| compound | system | theory | remark | result |
|---|---|---|---|---|
| bare (101̄0)-oriented β-Si₃N₄ surface | surface Si atom (bonded to 3 N; 0.1 Å below the adsorbate-free surface's top heavy atom; one of 2 alike) beside reacted SiH4 (split into SiH3 (on N) and H (on Si)), areal coverage of 0.76 per square nanometer | r2SCAN ΔSCF on r2SCAN+rVV10 geometries | its lab check passed, but had no case like this; other products may be lower | Si 2p3/2 binding energy (referenced to the vacuum level of the adsorbate-free surface, calibrated to one measured line) 108.43 eV; ΔEB(Si 2p3/2) relative to the substrate line 1.04 eV; initial-state component of the Si 2p3/2 binding energy shift with respect to the substrate line 1.03 eV; final-state relaxation term in BE(Si 2p3/2) − BE(substrate Si 2p3/2) 0.01 eV |
| bare NiSi(010), in the setting Pnma, whose b is the shortest axis | surface Si atom (bonded to 4 Ni and Si, and to W of the adsorbate; level with the adsorbate-free surface's top heavy atom) beside reacted WCl5 (split into Cl4W (on Ni and Si) and Cl (on Si)), coverage 0.89 per nm² | r2SCAN ΔSCF on r2SCAN+rVV10 geometries | its lab check passed, but had no case like this; the thin slab distorts; the surface is metastable, as it has a lower form; other products may be lower | binding energy of the Si 2p3/2 photoemission line (zero at the Fermi level, calibrated using one measured line) 99.04 eV; ΔEB(Si 2p3/2) relative to the substrate line -0.53 eV; initial-state component of the Si 2p3/2 binding energy shift with respect to the substrate line -0.52 eV; final-state relaxation term in BE(Si 2p3/2) − BE(substrate Si 2p3/2) -0.01 eV |
| Cl/Si₀.₅Ge₀.₅(100)-(2×1) with two Cl per dimer, one on each atom | surface Si atom (bonded to Cl and Ge, and to 2 O of the adsorbate; 1.4 Å below the adsorbate-free surface's top heavy atom) beside reacted O2 (split into 2 × O (on Si)), areal coverage of 0.82 per square nanometer | r2SCAN ΔSCF on r2SCAN+rVV10 geometries | one random arrangement of the alloy; other products may be lower | Si 2p3/2 binding energy (referenced to the vacuum level of the adsorbate-free surface, calibrated to one measured line) 107.60 eV; ΔEB(Si 2p3/2) relative to the substrate line 2.29 eV; initial-state component of the Si 2p3/2 binding energy shift with respect to the substrate line 1.17 eV; final-state relaxation term in BE(Si 2p3/2) − BE(substrate Si 2p3/2) 1.12 eV |
| CH₃-functionalized a-SiO₂ with 4.1 Si-CH₃ sites per nm² | surface Si atom (bonded to 2 O and C, and to O of the adsorbate; 0.1 Å below the adsorbate-free surface's top heavy atom) beside intact adsorbed OH, areal coverage of 0.69 per square nanometer | PBEsol ΔSCF on r2SCAN+rVV10 geometries | its lab check passed, but had no case like this; one small patch, and a learned potential made the glass; at best metastable, as a reacted form is lower; a bond of the surface opens | Si 2p3/2 binding energy (referenced to the vacuum level of the adsorbate-free surface, calibrated to one measured line) 107.02 eV; ΔEB(Si 2p3/2) relative to the substrate line -0.82 eV |